DFT results

| formula | space group | theory | energy of formation [eV/atom] |
|---|---|---|---|
| AuS3O9F3 | P21/c | HSE06+D3 | -1.21 |
| Br$_6$I$_8$Pt$_7$ | P1 | r2SCAN | -0.25 |
| BCuTi | Cmcm | r2SCAN | -0.64 |
| KMg2ScSe2S2 | P-3m1 | r2SCAN | -1.73 |